Calculated properties

formula	case	theory	remark	result
bare Pd(111)	C atom (bonded to H and 2 C, and to Pd of the surface; one of 5 alike) of intact adsorbed aniline, coverage 0.95 per nm²	RPBE ΔSCF on r²SCAN+rVV10 geometries	its lab check passed, but had no case like this	binding energy of the C 1s photoemission line (zero at the Fermi level, calibrated using one measured line) 284.31 eV
clean Ge(100)-p(2×2) with buckled dimers	C atom (in C2H5; bonded to 3 H and C) of reacted GaEt3 (split into C4H10Ga (on Ge) and C2H5 (on Ge)), adsorbate coverage of 0.78 per nm²	HSE06 ΔSCF on r²SCAN+rVV10 geometries	its lab check passed, but had no case like this; other products may be lower	binding energy Eb of the carbon 1s level with respect to the vacuum level of the surface without adsorbates (calibrated to one measured line) 289.36 eV
Ru(0001) (clean surface)	C atom (bonded to N and 3 C; one of 2 alike) of intact adsorbed W(NtBu)2(NMe2)2, adsorbate coverage of 0.63 per nm²	RPBE ΔSCF on r²SCAN+rVV10 geometries	its lab check passed, but had no case like this; partly dissociated, with a bond stretched by over 18%; at best metastable, as a reacted form is lower	binding energy of the C 1s photoemission line (zero at the Fermi level, calibrated using one measured line) 285.67 eV
beta-Si3N4 (0001) (clean surface)	C atom (in CH3; bonded to 3 H, and to Si of the surface) of the adsorbed product of the step AlMe2(OiPr) → AlMe(OiPr)* + Me*, adsorbate coverage of 0.67 per nm²	HSE06 ΔSCF on r²SCAN+rVV10 geometries	its lab check passed, but had no case like this; the surface is metastable, as it has a lower form; the product may have lower forms	binding energy Eb of the carbon 1s level with respect to the vacuum level of the surface without adsorbates (calibrated to one measured line) 288.98 eV